Simulation summary

WOClI$_3$ + HI → WOI$_4$ + HCl (gas-phase protonolysis)
functional: ωB97M-V//ωB97X-D3(BJ)
remark: this method missed its lab check on activation energies
ΔH‡ (298 K, singlet path, vs. separated reactants): 47.0 kJ/mol

aluminium nitride, Ag at the Al position (Ag$_\text{Al}$), charge -1, spin 1/2, about C3v symmetry, nucleus: Al with 4 N at 1.86 to 1.91 Å, 1.86 Å from the atom with the most spin, mean of 3 alike
functional: PBEsol on HSE06 geometries
²⁷Al quadrupolar coupling constant: 3.93 MHz
local spin population from Voronoi analysis: 0.002 electrons

cubic boron monoarsenide (F$\bar{4}$3m), C-Si pair (C$_\text{As}$–Si$_\text{B}$), charge 0, C3v symmetry, local vibrational mode: the highest of 9
functional: RPBE at r2SCAN's lattice
harmonic vibrational frequency (64-site supercell, single k-point): 756 cm-1

surface step Si$_3$H$_8$* + F* → SiH$_3$SiH$_2$SiH$_2$* + HF* on Si-terminated tetragonal WSi$_2$(112) with 14.5 F per nm² already adsorbed, 1.24 nm² surface supercell
functional: r2SCAN+rVV10//rev-vdW-DF2
remark: the same calculation in rev-vdW-DF2 missed its lab check on clean surfaces' barriers; the layer has a lower arrangement that the search missed; the surface itself rearranges; the layer rearranges into a lower form than its reference; may include a further rebuilding of the surface
difference in gas-referenced transition-state energy between the covered and clean surfaces (covered − clean): 1.37 eV

anatase TiO2 (I41/amd), Mn on Ti's site, charge -1, spin 2, about D2d symmetry, nucleus: Mn with 6 O at 1.90 to 2.02 Å, part of the defect and with the most spin
functional: r2SCAN on HSE06 geometries
remark: not checked against measurements
⁵⁵Mn NQCC (eQV_zz/h): 38.1 MHz

amorphous In-Ga mixed oxide with a molar In-to-Ga ratio of 1:2, O atom (bonded to 3 In and 1 Ga; 3.09 Å from the defect) at an O vacancy (charge 0; the missing O was bonded to 1 In and 2 Ga; nearest metals Ga at 1.7 Å, In at 1.8 Å, Ga at 2.4 Å, Ga at 3.4 Å and Ga at 3.4 Å)
functional: HSE06 on r2SCAN geometries
remark: such values missed their lab check; a learned potential made the glass; it may ionize in a larger cell
¹⁷O quadrupolar coupling constant C_Q: -3.07 MHz

Re (P63/mmc), Fe on Re's site at the I2 stacking fault on (0001)
functional: r2SCAN
iron Bader net charge at the nearest site to the fault plane: 0.26 e
nearest-neighbour distance of Fe at the site closest to the fault plane: 2.705 Å
net atomic charge of Fe from Bader analysis, far from the fault: 0.25 e
shortest bond length of Fe in the bulk-like region away from the fault: 2.701 Å
relaxation volume far from the fault: -2.8 Å³

β-gallium sesquioxide, Li at the Ga position (Li$_\text{Ga}$), charge -1, spin 1/2, on the Ga site with 4 O at a mean 1.84 Å, about Cs symmetry, nucleus: Ga with 6 O at 1.93 to 2.12 Å, 4.7 Å from the atom with the most spin, mean of 2 alike
functional: r2SCAN on HSE06 geometries
⁶⁹Ga nuclear quadrupole coupling eQV_zz/h: 12.3 MHz
local spin population from Voronoi analysis: 0.000 electrons

a Se vacancy near the interface of amorphous Al2O3 on monolayer WSe2, 1.6 Å into the monolayer WSe2 from interface 1, at a site bonded to 3 W
functional: HSE06+D3(BJ)
remark: one site in one model; includes a wider rearrangement of the stack; this method missed its lab check
effective correlation energy U_eff at charge state -1: 0.63 eV

diamond cubic Si (Fd-3m), Au on Si's site next to interstitial Na, net spin 0 μB at charge 0 and 1 μB at charge -1, in a metastable form at charge 0
functional: DD-r2SCAN
remark: the spin is unsure; a lower electronic state was found; such values missed their lab check
vertical PL energy, conduction band electron captured by the defect at q = 0: 0.34 eV
Franck-Condon photoionization energy for electron release from charge -1: 0.65 eV
photon energy of vertical emission on hole capture at charge -1, if radiative: 0.50 eV
E$_{abs}$ for hole photoemission to the valence band from q = 0 (vertical): 0.80 eV

gas-phase dissociation RhCp(OH2) → RhCp + H2O
functional: CCSD(T)//ωB97X-D3(BJ)
remark: not checked against measurements
BDE at 0 K: 0.64 eV

rocksalt MgO/ZnO (111) superlattice, alternating slabs of 2 and 1 cation planes, no applied stress, P$\bar{3}$m1, pseudocubic basis (a ≤ b ≤ c)
functional: PBEsol on r2SCAN+rVV10 geometries
remark: not checked against measurements
mean Z*$_{aa}$(Mg): 2.06 e
bb component of the Born effective charge tensor averaged over Mg sites: 2.06 e
mean magnesium Born dynamical charge along c: 2.06 e
mean Z*$_{aa}$(Zn): 2.16 e
bb component of the Born effective charge tensor averaged over Zn sites: 2.16 e
mean zinc Born dynamical charge along c: 2.16 e

Si$_{0.5}$Ge$_{0.5}$(100)-(2×1):H surface with one H bonded to each dimer atom, recoil ejection of SiH from the surface, kick 50° from the outward normal at a random open azimuth to the group SiH as a whole, which has 3 Si-Ge bonds to the surface and whose Si lies 1.47 Å below the highest atom, 1.22 nm² cell at 0 K, one trajectory after a recoil of 8.626 eV, the departing fragment being the kicked atoms with any ligands that hung on them, less any that have broken away
functional: r2SCAN molecular dynamics
fragment magnetic moment from atomic-sphere integration, t = 144.02 fs: 0.00 μ_B

zinc-blende GaAs (F-43m), B on Ga's site next to a vacancy of Ga, charge -2, spin 1/2, about Cs symmetry, nucleus: As with 3 Ga at 2.42 to 2.45 Å, 3.78 Å from the atom with the most spin, mean of 2 alike
functional: PBEsol on HSE06 geometries
remark: the isotropic part lacks core polarization; in a test radical the isotropic part was over 25% off the all-electron value
⁷⁵As isotropic hfcc: 113 MHz
axial component T of the As-75 hyperfine tensor (A∥ = a$_{iso}$ + 2T): 14.9 MHz

amorphous InGaZnO$_4$ (a-InGaZnO$_4$), O atom (bonded to 3 In and 1 Ga; 3.61 Å from the defect) at an O vacancy with one H 2.3 Å away (charge -1; as H on metal; the missing O was bonded to 3 In and 1 Ga; the metals nearest to the vacant site are In at 1.9 Å, In at 1.9 Å, Ga at 2.1 Å, In at 2.6 Å and Ga at 3.6 Å)
functional: r2SCAN
remark: such values missed their lab check; a learned potential made the glass; it may ionize in a larger cell; metals trap two of the electrons, and in HSE06 such forms are almost never as stable as charge +1
¹⁷O quadrupolar coupling constant C_Q: -2.53 MHz
η (EFG): 0.45

amorphous In-Ga-Zn-O (In:Ga:Zn = 10:1:1), In atom (bonded to 6 O; 3.49 Å from the defect) at interstitial H (charge -1; as H on metal; nearest metals In at 1.8 Å, Zn at 2.7 Å, In at 2.9 Å, In at 3.3 Å and Ga at 3.3 Å)
functional: r2SCAN
remark: such values missed their lab check, which had only other elements; a learned potential made the glass; the structure isn't a minimum in HSE06; usually not the lowest form at this charge
¹¹⁵In NQCC (C_Q): -395 MHz
η (EFG): 0.37

hafnium disilicide (Cmcm), suspended (010)-oriented film, 1.7 nm in thickness,, 11 atomic planes, both surfaces ending in Si 2.10 Å above the adjacent Hf plane as cut
functional: PBEsol on rescaled r2SCAN geometries
DOS at E$_F$: 0.378 states/(eV atom)

La atom inserted into amorphous GeO$_2$, in charge state +1, mean value across supercells
functional: r2SCAN
remark: a learned potential made the glass
Bader charge of La at the start of migration: 2.26 e
N↑ − N↓ in the initial state of migration: 0.0 μ_B
nearest-neighbour distance of La in the initial state of migration: 2.12 Å
elastic strain energy of the glass network at the start of migration: 5.83 eV

amorphous Ga-Zn mixed oxide with a molar Ga-to-Zn ratio of 5:1, O atom (bonded to 3 Ga at 1.88 to 1.90 Å), quenched structure 3, no defects
functional: r2SCAN
remark: such values missed their lab check; a learned potential made the glass
¹⁷O quadrupolar coupling constant C_Q: 5.49 MHz
η (EFG): 0.56

zinc-blende ZnS(110), with one H2S for each top Zn, a third of them split into SH and H, Si atom (in C5H16NSi, which has no bond to the surface; bonded to 3 C and N) of reacted SiMe3(NMe2) (turned into C5H16NSi (with H from the slab, with no bond to the surface)), coverage 0.82 per nm²
functional: HSE06 ΔSCF on r2SCAN+rVV10 geometries
remark: not checked against measurements; the surface is metastable, as it has a lower form; other products may be lower
Si 2p3/2 CLS (reference: Si bonded to N and 3 C in SiMe3(NMe2) vapor): 1.35 eV

amorphous In-Ga-Zn oxide (In:Ga:Zn = 5:1:3), Zn atom (with a share of the trapped electrons; neighbours O at 2.01, 2.03 and 2.04 Å; nearest metal Zn at 2.66 Å; 1.55 Å from the defect) at an O vacancy (charge 0; the missing O was bonded to 2 In and 2 Zn; nearest metals Zn at 1.6 Å, Zn at 1.7 Å, In at 2.0 Å, In at 2.3 Å and Ga at 3.3 Å)
functional: LAK on r2SCAN geometries
remark: such values missed their lab check; a learned potential made the glass; the structure isn't a minimum in HSE06; the sign means little, as η is near 1
C_Q(⁶⁷Zn): -11.4 MHz
η (EFG): 0.86

diffusion of Cl along the Mo(110)–TaN(0001) coincidence boundary, with N-terminated WC-type TaN, 15:14 supercell match, relative rotation 0.4°, with the strain (1.4% and -0.7%) applied to TaN
functional: PBEsol
remark: the same calculation in r2SCAN missed its lab check; an idealized interface
migration energy of the substitutional chlorine–molybdenum vacancy complex along [$\bar{1}$11]: 3.64 eV
migration energy of the substitutional chlorine–molybdenum vacancy complex along [1$\bar{1}$2]: 2.10 eV
E$_m$^[$\bar{1}$11] (Cl interstitial/interstitialcy): 2.59 eV
E$_m$^[1$\bar{1}$2] (Cl interstitial/interstitialcy): 1.74 eV

dissociation of SiH$_3$Cl* into SiH$_2$Cl* and H* on the Si-terminated C54 TiSi$_2$(111) surface precovered with 5.9 I atoms/nm², 1.36 nm² surface supercell
functional: r2SCAN+rVV10//rev-vdW-DF2
remark: the same calculation in rev-vdW-DF2 missed its lab check on clean surfaces' barriers; the layer has a lower arrangement that the search missed; the saddle has no imaginary mode on a rigid slab; the surface itself rearranges; the layer rearranges into a higher form than its reference, and a lower one may exist
activation energy (E$_a$) relative to the adsorbed reactant state: 0.44 eV

adsorbate-free Ir(111), N atom (bonded to 2 H and C, and to Ir of the surface) of intact adsorbed tBuNH2, coverage = 0.98/nm2
functional: r2SCAN ΔSCF on r2SCAN+rVV10 geometries
remark: not checked against measurements
core-level N 1s binding-energy shift (relative to N bonded to 2 H and C in gaseous tBuNH2, after adding the adsorbate-free surface's work function): 0.55 eV
initial-state part of the N 1s shift (relative to N bonded to 2 H and C in gaseous tBuNH2, after adding the adsorbate-free surface's work function): 3.68 eV
final-state (screening) part of the N 1s shift (relative to N bonded to 2 H and C in gaseous tBuNH2, after adding the adsorbate-free surface's work function): -3.13 eV